First-principles data

Crystal; Symmetry; System; Theory; Remark; Result
diamond-cubic Ge; -; Fe(i); r2SCAN with HSE06 band edges; "a lower state may be missing; a further charge may be stable; this method missed its lab check"; "highest stable charge 1 e; lowest stable charge 0.00 e"
neutral Ti atom interacting with a neutral In atom in vacuum; -; for the lowest state found, signed by the polarity of the indium end; scalar-relativistic r2SCAN; -; "dipole moment (2 Å apart) -1.84 D; dipole moment (2.2 Å apart) -2.32 D; dipole moment (2.4 Å apart) -2.63 D"
the reaction Co(Me-amd)* → Co(CH3NC(CH3)NCH2)* + H* on Co/Si-terminated CoSi2(110); -; Me-amd: N,N'-dimethylacetamidinate; r2SCAN+rVV10//rev-vdW-DF2; the same calculation in rev-vdW-DF2 missed its lab check; activation barrier from the adsorbed reactant 0.77 eV
aqueous reaction H3PO4 + H12N4O2Si4 (SMILES O[Si]1(O)N[SiH2]N[SiH2]N[SiH2]N1) → Si(OH)2(OP(O)(OH)2)(NHSiH2NHSiH2NHSiH2NH2); -; 1 M undissociated species in pure water, implicit solvent only; r2SCAN-D4/SMD//B3LYP-D4; checked against only a few measurements; Gibbs energy of reaction at 25 °C -63.0 kJ/mol
reaction SiH3OCH(CH2N(CH3)2)(CH3)* → dmap* + SiH3* on Ni/Si-terminated NiSi(010) (axes b < a < c); -; dmap: 1-dimethylamino-2-propoxide; rev-vdW-DF2; "not checked against measurements; a pose with a barely broken bond is lower"; reaction energy (each species adsorbed separately) -0.75 eV
layer of adsorbed Al(CH3) on aluminum-terminated Al3Ta (110); -; simulation cell of 1.4 nm² in the surface plane; optB88-vdW//rev-vdW-DF2; "not checked against measurements; at best metastable in rev-vdW-DF2"; mean formation energy per adsorbate (12.9 per nm², against Al(s), CH4(g) and H2(g)) 0.81 eV
SiH2F2* dissociation to SiH2F* + F* at the (111) surface of molybdenum; -; -; RPBE//rev-vdW-DF2; not checked against measurements; reaction energy (each species adsorbed separately) -1.14 eV
Si–O bond cleavage in Si(OH)F2-OSiH3 (a cluster model of SiO2) by H3PO4 together with H3O⁺ in aqueous solution; -; with 3 extra water molecules treated explicitly, 1 mol L⁻¹ preassembled etchant, via an associative pathway; r2SCAN-D4/SMD//B3LYP-D4; this method missed its lab check; "Gibbs energy of the reactant complex relative to the separated reactants (25 °C) 15.1 kJ/mol; Gibbs energy of the first transition state relative to the separated reactants (Si-O forms, 25 °C) 34.1 kJ/mol; Gibbs energy of the first intermediate relative to the separated reactants (adduct, 25 °C) 23.3 kJ/mol; Gibbs energy of the second transition state relative to the separated reactants (H transfer, 25 °C) 49.3 kJ/mol; Gibbs energy of the second intermediate relative to the separated reactants (adduct, 25 °C) 48.5 kJ/mol; Gibbs energy of the third transition state relative to the separated reactants (Si-O breaks, 25 °C) 53.4 kJ/mol"
an O vacancy in amorphous InGaZnO4; -; 168-atom sample no. 5, Fermi level at the conduction band minimum, against ½O2; HISS; "a learned potential made the glass; not checked against measurements; corrected for the glass's own relaxation"; lowest formation energy plus long-range migration barrier (charge +2) 4.57 eV
amorphous InGaZnO_x (In/Ga/Zn molar ratio 5/1/3); -; "In atom (neighbours O at 2.06, 2.15, 2.18 and 2.26 Å; H at 1.94 Å; nearest metal Ga at 2.95 Å; 1.94 Å from the defect) at an O vacancy holding two H (charge 0; as two H on metals; the missing O was bonded to 2 In and 1 Zn; nearest metals In at 2.1 Å, In at 2.1 Å, Zn at 2.2 Å, In at 3.2 Å and Zn at 3.2 Å)"; LAK ΔSCF on r2SCAN geometries; "not checked against measurements; a learned potential made the glass"; core-level In 3d binding-energy shift (relative to its element's mean in the defect-free film) 0.62 eV
5-layer stack of BN in Ab Bc Ca Bc Ca stacking; -; stacking written from the bottom layer up, anion sites capitalized; HSE06 on r2SCAN+rVV10 geometries; not checked against measurements; theoretical band gap 5.51 eV
bixbyite In2O3; -; Rh(In), indium site of point symmetry S6, charge-neutral, defect density 1e20 cm⁻³, 300 K, single-mode relaxation-time approximation; r2SCAN + T-matrix and Boltzmann transport; this method missed its lab check; "phonon frequency (below which 50% of the heat is carried) 1.5 THz; phonon mean free path (below which 50% of the heat is carried) 120 nm"
the gas-phase reaction MnCp(CO)2(NCMe) → MnCp(CO)2 + MeCN; -; NCMe: acetonitrile; a collision-limit estimate on PBE0-D3(BJ); "not checked against measurements; a ground state's spin is unsure"; "log10 of an upper bound on the high-pressure rate constant in s⁻¹ (200 °C) 7.2; log10 of an upper bound on the high-pressure rate constant in s⁻¹ (300 °C) 9.3; log10 of an upper bound on the high-pressure rate constant in s⁻¹ (400 °C) 10.7"
CH3CHC on Ru(10-11); -; -; RPBE//rev-vdW-DF2; the same calculation in rev-vdW-DF2 missed its lab check; formation energy (against CH4(g) and H2(g)) 2.70 eV
reaction HiPr-amd* → iPr-amd* + H* on Al/Ni-terminated NiAl(110); -; HiPr-amd: N,N'-diisopropylacetamidine, iPr-amd: N,N'-diisopropylacetamidinate; RPBE//rev-vdW-DF2; -; "activation barrier from the adsorbed reactant 1.07 eV; energy of the transition state relative to the gas-phase reactant 1.03 eV"
gas-phase reaction SbH2(SH)⁻ → SbH(SH) + H⁻; -; -; ωB97M-V//ωB97X-D3(BJ); not checked against measurements; dissociation energy at 0 K 2.36 eV
amorphous HfO2 with 6.7 OH/nm²; -; "reaction Ru(tmm)(CO)3 → Ru(tmm)(CO)2* + CO (Ru(tmm)(CO)3 = tricarbonyl(trimethylenemethane)ruthenium) at a full inhibitor layer of bis(dimethylamino)dimethylsilane (bound by SiMe2(NMe2)2 + H* → SiC4H12N* + C2H7N; 1.7 per nm²), less one molecule per cell,, lateral cell area: 1.19 nm²"; ωB97M-V//r2SCAN+rVV10; "not checked against measurements; a spectator ligand has slipped on or left its metal; one patch of a glass that a learned potential made"; "transition-state energy (relative to the separated reactants) 0.75 eV; activation barrier (from the adsorbed state) 1.72 eV; shift of the transition-state energy by the inhibitor (inhibited less uninhibited surface, each at its best site) 0.04 eV"
gas-phase reaction Li(iPr-amd) → Li + iPr-amd; -; iPr-amd: N,N'-diisopropylacetamidinato; PBE0-D3(BJ); not checked against measurements; "bond dissociation enthalpy at 298 K 352.6 kJ/mol; reaction entropy at 298 K and 1 bar 130 J/(mol K)"
the gas-phase reaction ZnCp2 → ZnCp + Cp; -; -; ωB97M(2)//PBE0-D3(BJ); not checked against measurements; bond dissociation enthalpy at 298 K 253.9 kJ/mol
wurtzite CdS; P63mc; Si on Cd's site; DD-RSH-CAM; -; "distance from the Si atom to its nearest neighbour, S (charge +2) 2.16 Å; displacement of the Si atom from the lattice site (charge +2) 0.01 Å; distance from the Si atom to its nearest neighbour, S (charge 0) 2.31 Å; displacement of the Si atom from the lattice site (charge 0) 0.16 Å"
intermediate of the gas-phase reaction RuCp2 + SiF(OSiH3)3 → RuCpF + Si(OSiH3)3(cyclo[CHCHCHCHCH]); -; "singlet, with both the old and the new bonds; second reactant: a molecular model of a fluoride; surface modeled: silica"; PW6B95-D3(BJ)//ωB97X-D3(BJ); not checked against measurements; enthalpy at 298 K relative to the separated reactants 228.7 kJ/mol
thermal ALD growth of Rh on the Rh(111) surface by alternating pulses of (η5-C5H5)Rh(C2H4)2 and N2H4; -; doses: 10 Pa for 2 s then 100 Pa for 10 s, with 5 s purges; a mean-field microkinetic model on rev-vdW-DF2 (worse than guessing on published processes); "this model missed its lab check; the model has no sink for the precursor's carbon, so any that stays limits growth; no growth of Rh, with solid C favoured; that may be false, as this functional puts deposition too far uphill; not yet steady"; net Rh growth per cycle (300 °C) 0.00 atoms/nm²
adsorbed SiBr2I2 on Si-terminated tetragonal WSi2(112); -; -; r2SCAN+rVV10//rev-vdW-DF2; "the same calculation in rev-vdW-DF2 missed its lab check; an adsorbate has partly split; a pose with a barely broken bond is lower; some starts fell apart, so it may be short-lived"; "adsorption energy (negative if bound) -1.11 eV; formation energy (against HBr(g), SiH4(g), HI(g) and H2(g)) -4.04 eV"
the gas-phase ion-pair formation e⁻ + NiCp → Ni⁺ + Cp⁻ + e⁻; -; -; CCSD(T)//ωB97X-D3(BJ); not checked against measurements; thermochemical threshold energy at 0 K 9.05 eV